First-principles data

The reaction Hf(NEtMe)4 → HfC12H32N4(H)* (in which the surface's O-H bond parts, with what it took from the surface in brackets; Hf(NEtMe)4 = tetrakis(ethylmethylamido)hafnium) at a full inhibitor layer of bis(dimethylamino)dimethylsilane (bound by SiMe2(NMe2)2 + H* → SiC4H12N* + C2H7N; 1.7 per nm²) on a-HfO2 with a surface OH coverage of 6.7 per nm² (cell footprint 1.19 nm², gas pressure set to 10 Pa) was studied in transition-state theory on ωB97M-V//r2SCAN+rVV10 (remark: not checked against measurements; one patch of a glass that a learned potential made; with estimated vibrations), where its log10 of the first-order rate constant for reaction of the adsorbed species, in s⁻¹, at 250 °C equals 6.8 and its log10 of the forward rate per site in s⁻¹ at 250 °C, ignoring the reverse reaction equals 0.6.

The reaction [C4H9S]* + Hf(NMe2)4 → NMe2* + [C4H9S]Hf(NMe2)3 (Hf(NMe2)4 = tetrakis(dimethylamido)hafnium) at a full inhibitor layer of butanethiol (bound by BuSH → C4H9S* + ½ H2; 5.9 per nm²), less one molecule per cell, on clean Cu(100) surface (cell footprint 1.01 nm², gas pressure set to 10 Pa) was studied in transition-state theory on optB88-vdW//r2SCAN+rVV10 (remark: not checked against measurements; a surface atom is drawn up, over an unknown barrier; an inhibitor lifts off the surface, over an unknown barrier; from a constrained structure, not a true saddle; the reference layer relaxed to a lower form; with estimated vibrations), where its log10 of the first-order rate constant for reaction of the adsorbed species, in s⁻¹, at 250 °C equals -12.7.

The reaction [C6H5O]* + MoCl5 → Cl* + [C6H5O]MoCl4 at a full inhibitor layer of phenol (bound by phenol → C6H5O* + H*; 1.7 per nm²) on amorphous Si3N4 with 4.3 NH2 and 4.3 NH per nm² (1.16 nm² cell, gas at 10 Pa) was studied in transition-state theory on optB88-vdW//r2SCAN+rVV10 (remark: not checked against measurements; from a constrained structure, not a true saddle; its edge-sharing tetrahedra may be unusually reactive; one patch of a glass that a learned potential made; the slab has a lower form; with estimated vibrations), where its log10 of the first-order rate constant for reaction of the adsorbed species, in s⁻¹, at 400 °C equals -1.9.

Within transition-state theory on HSE06-D3(BJ)//r2SCAN+rVV10, the reaction GeCl4 → GeCl3* + Cl* (opening one of the surface's Si-Ge bonds) on Si0.5Ge0.5(100)-(2×1) slab with one H adsorbed on each atom of the surface dimers (cell footprint 1.22 nm², gas pressure set to 10 Pa) (remark: r2SCAN+rVV10 missed its lab check on sticking probabilities; a lower path may exist; an upper limit; one random arrangement of the alloy; other bonds change too; with estimated vibrations) is found to have a log10 of the first-order rate constant for reaction of the adsorbed species, in s⁻¹, at 250 °C of -3.3.

The reaction Zr(NMe2)4 → C8H23N4Zr* + H* (by C-H scission; Zr(NMe2)4 = tetrakis(dimethylamido)zirconium) at a full inhibitor layer of aniline (bound by aniline → C6H6N* + ½ H2; 2.7 per nm²) on clean W(110) surface (cell footprint 1.48 nm², gas pressure set to 10 Pa) was studied in transition-state theory on rev-vdW-DF2//r2SCAN+rVV10 (remark: not checked against measurements; an unconfirmed saddle; with estimated vibrations), where its log10 of the first-order rate constant for reaction of the adsorbed species, in s⁻¹, at 250 °C equals -1.5.

The reaction [C5H6O2]H* + HfCpCl3 → [C5H6O2]Hf(C5H5)Cl2* + HCl (HfCpCl3 = trichloro(cyclopentadienyl)hafnium) at a full inhibitor layer of acetylacetone (enol) (bound by Hacac → C5H7O2* + ½ H2; 2.5 per nm²) on clean Ru(0001) surface (cell footprint 1.57 nm², gas pressure set to 10 Pa) was studied in transition-state theory on rev-vdW-DF2//r2SCAN+rVV10 (remark: not checked against measurements; from a constrained structure, not a true saddle; the products lie above the transition state; with estimated vibrations), where its log10 of the first-order rate constant for reaction of the adsorbed species, in s⁻¹, at 250 °C equals 6.3.

The reaction [C4H9S]* + Hf(NMe2)4 → NMe2* + [C4H9S]Hf(NMe2)3 (Hf(NMe2)4 = tetrakis(dimethylamido)hafnium) at a full inhibitor layer of butanethiol (bound by BuSH → C4H9S* + H*; 3.6 per nm²), less one molecule per cell, on clean (111) face of CoSi2 exposing a Si-Co-Si triple layer (cell footprint 1.10 nm², gas pressure set to 10 Pa) was studied in transition-state theory on rev-vdW-DF2//r2SCAN+rVV10 (remark: not checked against measurements; with estimated vibrations), where its log10 of the first-order rate constant for reaction of the adsorbed species, in s⁻¹, at 250 °C equals -8.7.

The reaction [C4H9S]* + MoO2Cl2 → Cl* + [C4H9S]MoO2Cl at a full inhibitor layer of butanethiol (bound by BuSH + NH2* → C4H9S* + NH3; 3.4 per nm²), less one molecule per cell, on Si(100)-(2×1), with one NH2 and one H on each dimer, and every NH2 on the same side of the row (1.18 nm² cell, gas at 10 Pa) was studied in transition-state theory on rev-vdW-DF2//r2SCAN+rVV10 (remark: not checked against measurements; with estimated vibrations), where its log10 of the first-order rate constant for reaction of the adsorbed species, in s⁻¹, at 400 °C equals 1.3.

Within transition-state theory on rev-vdW-DF2//r2SCAN+rVV10, the reaction OH* + Si(nBu)(OH)3 → C4H11O3Si* + H2O (Si(nBu)(OH)3 = butyltrihydroxysilane) on a-SiO2 with a surface OH coverage of 4.1 per nm² (cell footprint 1.45 nm², gas pressure set to 10 Pa) (remark: this method missed its lab check on sticking probabilities; a higher saddle may lie on the way; one patch of a glass that a learned potential made; the adsorbed and transition states count from slightly different forms of the surface; the reference surface relaxed to a lower form; the slab has a lower form) is found to have a log10 of the first-order rate constant for reaction of the adsorbed species, in s⁻¹, at 250 °C of 0.5.

The reaction RuO4 → RuO3* + O* at a full inhibitor layer of 1-hexyne (bound by BuCCH → C6H9* + ½ H2; 5.6 per nm²) on TiN(100) (clean surface) (cell footprint 1.78 nm², gas pressure set to 10 Pa) was studied in transition-state theory on rev-vdW-DF2//r2SCAN+rVV10 (remark: not checked against measurements; a surface atom is drawn up, over an unknown barrier; from a constrained structure, not a true saddle; its electronic state is in doubt; the adsorbed precursor is ionized, so this holds only at about one per cell; the inhibitors move aside, over an unknown barrier; the top may be a constrained point on the way into the layer; the top of the way in, as none of the reaction's own was located; with estimated vibrations), where its log10 of the first-order rate constant for reaction of the adsorbed species, in s⁻¹, at 250 °C equals 8.3.

The reaction O-H* + MoCl5 → O-MoCl4* + HCl at a full inhibitor layer of 1,2-ethanedithiol (bound by ethanedithiol + OH* → C2H5S2* + H2O; 2.7 per nm²) on a-Al2O3 with a surface OH coverage of 7.2 per nm² (cell footprint 1.11 nm², gas pressure set to 10 Pa) was studied in transition-state theory on optB88-vdW//r2SCAN+rVV10 (remark: not checked against measurements; an unconfirmed saddle; one patch of a glass that a learned potential made; the slab has a lower form; with estimated vibrations), where its log10 of the first-order rate constant for reaction of the adsorbed species, in s⁻¹, at 400 °C equals -1.0.

Within transition-state theory on optB88-vdW//r2SCAN+rVV10, the reaction HfCp(NMe2)3 → Hf(NMe2)3* + C5H5* (HfCp(NMe2)3 = (cyclopentadienyl)tris(dimethylamido)hafnium) on molybdenum (110) surface with an ordered (2×1) oxygen adlayer in three-fold hollows at half-monolayer coverage (cell footprint 1.12 nm², gas pressure set to 10 Pa) (remark: r2SCAN+rVV10 missed its lab check on sticking probabilities; a higher saddle may lie on the way; crowded by its periodic images; the saddle may be that of another motion; with estimated vibrations) is found to have a log10 of the first-order rate constant for reaction of the adsorbed species, in s⁻¹, at 250 °C of 4.6.

Within transition-state theory on HSE06-D3(BJ)//r2SCAN+rVV10, the reaction O-[C6H11]* + Ru(EtCp)2 → O-Ru(EtCp)* + [C6H11]EtCp* (Ru(EtCp)2 = bis(ethylcyclopentadienyl)ruthenium) at a full inhibitor layer of 3-hexyne (bound by hexyne + H* → C6H11*; 2.8 per nm²), less one molecule per cell, on native oxide of Co metal (wurtzite CoO(0001) model, 5.7 bridging OH groups per nm²) (cell footprint 1.40 nm², gas pressure set to 10 Pa) (remark: not checked against measurements; a higher saddle may lie on the way; an unconfirmed saddle; with estimated vibrations) is found to have a log10 of the first-order rate constant for reaction of the adsorbed species, in s⁻¹, at 250 °C of -22.9.

The reaction O-H* + Ru(EtCp)2 → O-Ru(EtCp)* + EtCpH (Ru(EtCp)2 = bis(ethylcyclopentadienyl)ruthenium) at a full inhibitor layer of aniline (bound by aniline + OH* → C6H6N* + H2O; 4.9 per nm²) on (0001) facet of wurtzite-type ZnO bearing 5.6 bridging hydroxyl (OH) groups per square nanometer (cell footprint 1.44 nm², gas pressure set to 10 Pa) was studied in transition-state theory on HSE06-D3(BJ)//r2SCAN+rVV10 (remark: not checked against measurements; from a constrained structure, not a true saddle; its electronic state is in doubt; the polar slab has an unscreened field; with estimated vibrations), where its log10 of the first-order rate constant for reaction of the adsorbed species, in s⁻¹, at 250 °C equals -90.5.

Within transition-state theory on HSE06-D3(BJ)//r2SCAN+rVV10, the reaction Ge-H* + MoO2Cl2 → Ge-(MoO2Cl2·H)* on Ge(100)-(2×1), with one H on each dimer atom (1.28 nm² cell, gas at 10 Pa) (remark: r2SCAN+rVV10 missed its lab check on sticking probabilities; with estimated vibrations) is found to have a log10 of the first-order rate constant for reaction of the adsorbed species, in s⁻¹, at 250 °C of 4.8.

Within transition-state theory on HSE06-D3(BJ)//r2SCAN+rVV10, the reaction [C6H6N]* + Ru(EtCp)2 → EtCp* + [C6H6N]Ru(EtCp) (Ru(EtCp)2 = bis(ethylcyclopentadienyl)ruthenium) at a full inhibitor layer of aniline (bound by aniline + OH* → C6H6N* + H2O; 3.3 per nm²), less one molecule per cell, on hydroxylated hexagonal La2O3(0001) (10.0 OH/nm²) (cell footprint 1.20 nm², gas pressure set to 10 Pa) (remark: not checked against measurements; from a constrained structure, not a true saddle; the constraint may raise the top; the slab has a lower form; the surface has many forms, and lower ones may exist; the true top may be higher; with estimated vibrations) is found to have a log10 of the first-order rate constant for reaction of the adsorbed species, in s⁻¹, at 250 °C of -29.5.

The reaction Hf(OiPr)4 → Hf(OiPr)3* + OiPr* (Hf(OiPr)4 = tetraisopropoxohafnium) on bare Co(0001) (1.47 nm² cell, gas at 10 Pa) was studied in transition-state theory on rev-vdW-DF2//r2SCAN+rVV10 (remark: this method missed its lab check on sticking probabilities), where its log10 of the first-order rate constant for reaction of the adsorbed species, in s⁻¹, at 250 °C equals 8.7.

The reaction Zr(NMe2)4 → Zr(NMe2)3* + NMe2* (Zr(NMe2)4 = tetrakis(dimethylamido)zirconium) at a full inhibitor layer of aniline (bound by aniline + OH* → C6H6N* + H2O; 2.3 per nm²), less one molecule per cell, on hydroxylated monoclinic ZrO2(-111), with 4.5 bridging OH per nm² (1.33 nm² cell, gas at 10 Pa) was studied in transition-state theory on rev-vdW-DF2//r2SCAN+rVV10 (remark: not checked against measurements; with estimated vibrations), where its log10 of the first-order rate constant for reaction of the adsorbed species, in s⁻¹, at 250 °C equals 9.1.

Within transition-state theory on optB88-vdW//r2SCAN+rVV10, the reaction O-[C3H9Si]* + Ru(EtCp)2 → O-Ru(EtCp)* + [C3H9Si]EtCp (Ru(EtCp)2 = bis(ethylcyclopentadienyl)ruthenium) at a full inhibitor layer of (dimethylamino)trimethylsilane (bound by SiMe3(NMe2) + H* → SiC3H9* + C2H7N; 2.5 per nm²) on amorphous Si2N2O surface model with NH2, OH and NH groups at respective areal densities of 1.7, 3.4 and 3.4 nm⁻² (cell footprint 1.18 nm², gas pressure set to 10 Pa) (remark: not checked against measurements; from a constrained structure, not a true saddle; its edge-sharing tetrahedra may be unusually reactive; one patch of a glass that a learned potential made; the slab has a lower form; with estimated vibrations) is found to have a log10 of the first-order rate constant for reaction of the adsorbed species, in s⁻¹, at 250 °C of -38.6.

The reaction Ru(tmm)(CO)3 → Ru(tmm)(CO)2* + CO (Ru(tmm)(CO)3 = tricarbonyl(trimethylenemethane)ruthenium) at a full inhibitor layer of bis(dimethylamino)dimethylsilane (bound by SiMe2(NMe2)2 + H* → SiC4H12N* + C2H7N; 2.0 per nm²) on a-MoO3 surface (4.1 OH nm⁻²) representing the native oxide of molybdenum (cell footprint 1.46 nm², gas pressure set to 10 Pa) was studied in transition-state theory on optB88-vdW//r2SCAN+rVV10 (remark: not checked against measurements; a structure isn't fully relaxed; from a constrained structure, not a true saddle; one patch of a glass that a learned potential made; with estimated vibrations), where its log10 of the first-order rate constant for reaction of the adsorbed species, in s⁻¹, at 250 °C equals -3.7.